Relaxed structures from a DFT study of these cases:
- bulk tetragonal (P4mm) PbZr0.5Ti0.5O3; ordered alloy, stress-free
- bulk rock-salt TiC; stress-free
- a shorted capacitor of tetragonal (P4mm) PbZr0.5Ti0.5O3 (001) between TiC(001) electrodes; 16 cation planes thick, ending in (Zr,Ti)O2 below and PbO above, ordered alloy, rock-salt TiC strained to fit the film, abrupt single-domain model

They can include metastable forms, forms that only their symmetry keeps from distorting, and reference structures, such as a clean host or a free molecule. Many lattices were held, and may come from another functional. Learned potentials proposed many of the starting structures, and made any amorphous part.

A periodic stack of film and electrode (20 C, 48 O, 16 Pb, 28 Ti and 8 Zr atoms), relaxed in r2SCAN+rVV10 with its third lattice vector free, with forces of up to 0.11 eV/Å left:
120
Lattice="5.6398 0 0 0 5.6398 0 1.4099 -1.4099 46.0333" pbc="T T T"
Pb 5.633 0.085 0.035
Pb 2.735 2.827 0.035
O 4.294 1.445 1.648
O 1.375 4.166 1.648
O 4.279 4.18 1.648
O 1.362 1.458 1.651
Zr 2.819 0.001 1.941
Ti 5.619 2.841 2.008
O 5.617 2.842 3.779
O 2.797 0.023 3.946
Pb 5.617 0.023 4.283
Pb 2.797 2.842 4.283
O 1.339 1.481 5.882
O 4.256 1.481 5.882
O 1.339 4.204 5.882
O 4.256 4.204 5.883
Zr 2.797 0.023 6.163
Ti 5.617 2.842 6.239
O 5.617 2.842 8.009
O 2.797 0.023 8.169
Pb 5.617 0.023 8.511
Pb 2.797 2.842 8.511
O 1.339 1.481 10.108
O 4.256 1.481 10.108
O 1.339 4.204 10.108
O 4.256 4.204 10.107
Zr 2.797 0.023 10.387
Ti 5.617 2.842 10.464
O 5.617 2.842 12.234
O 2.797 0.023 12.393
Pb 5.617 0.023 12.734
Pb 2.797 2.842 12.734
O 1.339 1.481 14.33
O 4.256 1.481 14.331
O 1.339 4.204 14.331
O 4.256 4.204 14.331
Zr 2.797 0.023 14.609
Ti 5.617 2.842 14.687
O 5.617 2.842 16.457
O 2.797 0.023 16.615
Pb 5.617 0.023 16.957
Pb 2.797 2.842 16.957
O 1.339 1.481 18.553
O 4.256 1.481 18.553
O 1.339 4.204 18.553
O 4.256 4.204 18.553
Zr 2.797 0.023 18.833
Ti 5.617 2.842 18.909
O 5.617 2.842 20.68
O 2.797 0.023 20.837
Pb 5.617 0.023 21.175
Pb 2.797 2.842 21.175
O 1.339 1.481 22.767
O 4.256 1.481 22.77
O 1.339 4.204 22.77
O 4.256 4.204 22.769
Zr 2.797 0.023 23.06
Ti 5.617 2.842 23.115
O 5.627 2.832 24.895
O 2.787 0.033 25.06
Pb 5.578 0.102 25.368
Pb 2.718 2.881 25.368
O 1.322 1.498 26.934
O 4.219 4.241 26.932
O 4.235 1.488 26.953
O 1.332 4.224 26.953
Ti 5.548 2.911 27.225
Zr 2.756 0.064 27.288
O 5.655 2.804 29.016
O 2.873 -0.053 29.371
Pb 5.384 0.464 29.536
Pb 2.356 3.076 29.536
Ti 2.869 -0.049 31.426
C 4.306 1.361 31.779
C 1.459 4.153 31.779
C 1.492 1.328 32.018
C 4.256 4.203 32.109
Ti 5.702 -0.067 32.289
Ti 2.887 2.758 32.289
Ti 5.693 2.766 32.256
C 5.699 -0.055 34.348
C 2.875 2.761 34.348
C 5.697 2.763 34.393
Ti 1.477 1.343 34.503
Ti 4.275 4.185 34.481
C 2.874 -0.054 34.56
Ti 4.279 1.346 34.575
Ti 1.474 4.18 34.575
C 1.459 1.361 36.715
C 4.286 1.361 36.666
C 1.459 4.174 36.666
C 4.285 4.175 36.72
Ti 2.873 -0.053 36.769
Ti 5.692 -0.053 36.819
Ti 2.873 2.768 36.819
Ti 5.692 2.768 36.778
C 5.688 -0.049 38.942
C 2.869 2.772 38.942
C 2.869 -0.049 38.98
Ti 1.459 1.361 39.048
C 5.688 2.772 38.975
Ti 4.278 1.361 39.075
Ti 1.459 4.181 39.075
Ti 4.279 4.181 39.053
C 4.276 1.365 41.154
C 1.455 4.184 41.154
C 1.454 1.366 41.252
C 4.274 4.185 41.312
Ti 2.859 -0.039 41.386
Ti 5.692 -0.039 41.41
Ti 2.859 2.768 41.41
Ti 5.69 2.77 41.383
O 2.819 0 43.399
O 5.726 -0.004 43.406
O 2.824 2.734 43.406
O 5.722 2.738 43.408
Ti 1.442 1.377 43.764
Zr 4.266 4.194 43.778
O 1.482 1.338 45.553
O 4.232 4.228 45.765

A periodic stack of film and electrode (20 C, 48 O, 16 Pb, 28 Ti and 8 Zr atoms), relaxed in r2SCAN+rVV10 with its third lattice vector free:
120
Lattice="5.6398 0 0 0 5.6398 0 1.4099 -1.4099 45.6891" pbc="T T T"
Pb 5.612 0.092 0.136
Pb 2.728 2.848 0.136
O 4.285 1.445 1.741
O 1.375 4.175 1.741
O 4.273 4.187 1.731
O 1.363 1.456 1.753
Zr 2.813 0.006 1.985
Ti 5.617 2.843 2.055
O 5.628 2.831 3.839
O 2.827 -0.007 3.988
Pb 5.623 0.018 4.308
Pb 2.802 2.836 4.308
O 1.357 1.463 5.921
O 4.273 1.463 5.926
O 1.357 4.186 5.926
O 4.273 4.186 5.932
Zr 2.815 0.005 6.185
Ti 5.635 2.825 6.264
O 5.635 2.825 8.043
O 2.815 0.005 8.197
Pb 5.635 0.005 8.515
Pb 2.815 2.825 8.515
O 1.357 1.463 10.133
O 4.273 1.463 10.133
O 1.357 4.186 10.133
O 4.273 4.186 10.133
Zr 2.815 0.005 10.389
Ti 5.635 2.825 10.473
O 5.635 2.825 12.251
O 2.815 0.005 12.405
Pb 5.635 0.005 12.723
Pb 2.815 2.825 12.723
O 1.357 1.463 14.341
O 4.273 1.463 14.341
O 1.357 4.186 14.341
O 4.273 4.186 14.341
Zr 2.815 0.005 14.597
Ti 5.635 2.825 14.682
O 5.635 2.825 16.459
O 2.815 0.005 16.613
Pb 5.635 0.005 16.932
Pb 2.815 2.825 16.932
O 1.357 1.463 18.55
O 4.273 1.463 18.55
O 1.357 4.186 18.55
O 4.273 4.186 18.55
Zr 2.815 0.005 18.805
Ti 5.635 2.825 18.892
O 5.635 2.825 20.669
O 2.815 0.005 20.823
Pb 5.635 0.005 21.143
Pb 2.815 2.825 21.143
O 1.357 1.463 22.761
O 4.273 1.463 22.761
O 1.357 4.186 22.761
O 4.273 4.186 22.761
Zr 2.815 0.005 23.011
Ti 5.635 2.825 23.106
O 5.635 2.825 24.883
O 2.815 0.005 25.032
Pb 5.635 0.005 25.36
Pb 2.815 2.825 25.36
O 1.353 1.466 26.978
O 4.279 1.467 26.977
O 1.353 4.18 26.977
O 4.28 4.179 26.975
Zr 2.818 0.002 27.208
Ti 5.637 2.822 27.333
O 5.635 2.824 29.128
O 2.824 -0.004 29.219
Pb 5.642 -0.009 29.634
Pb 2.829 2.817 29.634
O 1.365 1.455 31.231
O 4.282 1.454 31.25
O 1.366 4.177 31.25
O 4.283 4.177 31.234
Zr 2.823 -0.003 31.364
Ti 5.645 2.815 31.457
C 2.826 -0.006 33.549
C 5.646 2.814 33.455
C 5.646 -0.006 33.728
Ti 1.415 1.405 33.739
Ti 4.237 1.405 33.721
C 2.826 2.814 33.728
Ti 1.415 4.222 33.721
Ti 4.237 4.223 33.737
Ti 5.647 -0.007 35.927
C 1.416 1.404 35.877
C 4.238 1.404 35.923
Ti 2.827 2.813 35.927
C 1.416 4.222 35.923
C 4.238 4.221 35.877
Ti 2.827 -0.007 35.964
Ti 5.647 2.813 35.978
Ti 4.238 1.401 38.125
Ti 1.419 4.222 38.125
C 2.828 -0.009 38.156
C 5.648 -0.008 38.193
Ti 1.419 1.401 38.184
C 2.828 2.811 38.193
C 5.648 2.811 38.154
Ti 4.238 4.222 38.184
C 1.419 1.401 40.317
C 4.239 4.22 40.317
Ti 2.83 -0.01 40.408
Ti 5.65 -0.01 40.4
Ti 2.83 2.81 40.4
Ti 5.649 2.81 40.402
C 4.24 1.401 40.565
C 1.419 4.22 40.565
Ti 4.243 1.4 42.628
Ti 1.419 4.217 42.628
C 2.832 -0.012 42.977
C 5.649 -0.013 42.987
C 2.833 2.81 42.987
C 5.649 2.811 42.992
Ti 1.423 1.397 43.583
Ti 4.238 4.221 43.567
O 1.466 1.354 45.398
O 4.231 4.228 45.42
